Q: What does PBE0-D3(BJ)/SMD//B3LYP-D4 give for the aqueous oxidation of the Ge-Si bond of Ge(OH)3-SiH3 (a cluster model of SiGe) by peracetic acid with HF (3 further explicit waters, etchant at 1 mol/L, its parts already together, multistep oxidation) (remark: this method missed its lab check; ωB97M-V's barriers for Ge and SiGe are far above those from measured etch rates)?
A: The overall free-energy barrier ΔG‡ (25 °C, largest climb from the reactants or any earlier minimum, even an off-pathway one) is 63.0 kJ/mol and the per-bond log10 TST rate (rate in s⁻¹) for 1 M preassociated etchant at T = 25 °C is 1.8.

Task: estimate the LC-ωPBE-D3(BJ)/SMD//B3LYP-D4 result for the aqueous cleavage of the Si-Ge bond of Si(GeH3)(OH)2-GeH3 (a cluster model of SiGe) by OH⁻ (1 further explicit water, etchant at 1 mol/L, associative path) (remark: this method missed its lab check; with so few waters the barrier may be far off; ωB97M-V's barriers for Ge and SiGe are far above those from measured etch rates).
Answer: Gibbs free energy barrier at 25 °C (largest rise from the reactants or any preceding minimum) 52.0 kJ/mol and log10 of the reaction rate per bond in 1/s from the Eyring equation at 25 °C with 1 M etchant 3.7

Q: What does PBE0-D3(BJ)/SMD//B3LYP-D4 give for the aqueous cleavage of the Ge-Si bond of GeH2(SiH3)-SiH3 (a cluster model of SiGe) by HF2⁻ (6 further explicit waters, etchant at 1 mol/L, direct path with no adduct) (remark: this method missed its lab check; ωB97M-V's barriers for Ge and SiGe are far above those from measured etch rates)?
A: The Gibbs free energy barrier at 25 °C (largest rise from the reactants or any preceding minimum) is 166.0 kJ/mol and the log10 of the reaction rate per bond in 1/s from the Eyring equation at 25 °C with 1 M etchant is -16.3.

Q: What does r2SCAN-D4/SMD//B3LYP-D4 give for the aqueous cleavage of the Ti-O bond of Ti(OH)3-OTi(OH)3 (a cluster model of TiO2) by acetic acid (3 further explicit waters, etchant at 1 mol/L, a path on which the metal first binds the new group) (remark: this method missed its lab check; rough, as its top isn't a saddle; B3LYP-D4 and ωB97M-V disagree, so the saddle may be misplaced; the metal has fewer neighbors than in many solids, so may react far more easily than its film; the metal may hold too few waters; ωB97M-V's barriers on metals are below measured ones; forms with a further bridge, which can be much lower, were left out)?
A: The overall free-energy barrier ΔG‡ (25 °C, largest climb from the reactants or any earlier minimum, even an off-pathway one) is 50.9 kJ/mol and the log10 of the reaction rate per bond in 1/s from the Eyring equation at 25 °C with 1 M etchant is 3.9.

Task: estimate the r2SCAN-D4/SMD//B3LYP-D4 result for the aqueous oxidation of the Si-Sb bond of SiH2(OH)-SbH2 (a cluster model of antimony-doped silicon) by peracetic acid with HF (3 further explicit waters, etchant at 1 mol/L, its parts already together, an alternative to the lowest path found, multistep oxidation) (remark: this method missed its lab check; rough, as a constrained structure stands in for a saddle).
Answer: Gibbs free energy barrier at 25 °C (largest rise from the reactants or any preceding minimum) 38.3 kJ/mol

Q: What does PBE0-D3(BJ)/SMD//B3LYP-D4 give for the aqueous cleavage of the Ge-O bond of Ge(OH)F2-OSiH3 (a cluster model of SiGe's oxide) by HF2⁻ (3 further explicit waters, etchant at 1 mol/L, an alternative to the lowest path found, associative path) (remark: this method missed its lab check; rough, as a constrained structure stands in for a saddle)?
A: The Gibbs free energy barrier at 25 °C (largest rise from the reactants or any preceding minimum) is 40.2 kJ/mol.

Task: estimate the ωB97M-V/SMD//B3LYP-D4 result for aqueous HCl etching of the Hf–O bond of Hf(OH)<sub>3</sub>-OAl(OH)<sub>2</sub>(H<sub>2</sub>O) (cluster model of doped/mixed HfO<sub>2</sub>) (3 further explicit waters, etchant at 1 mol/L, its parts already together, direct path with no adduct) (remark: this method missed its lab check; the metal has fewer neighbors than in many solids, so may react far more easily than its film; the metal may hold too few waters; ωB97M-V's barriers on metals are below measured ones; forms with a further bridge, which can be much lower, were left out).
Answer: overall free-energy barrier ΔG‡ (25 °C, largest climb from the reactants or any earlier minimum, even an off-pathway one) 51.6 kJ/mol and per-bond log10 TST rate (rate in s⁻¹) for 1 M preassociated etchant at T = 25 °C 3.8

Task: estimate the ωB97M-V/C-PCM//B3LYP-D4 result for the aqueous cleavage of the Si-Si bond of SiF3-SiH2SiH3 (a cluster model of silicon) by F⁻ (3 further explicit waters, etchant at 1 mol/L, an alternative to the lowest path found, associative path) (remark: this method missed its lab check; rough, as a constrained structure stands in for a saddle).
Answer: Gibbs free energy barrier at 25 °C (largest rise from the reactants or any preceding minimum) 75.9 kJ/mol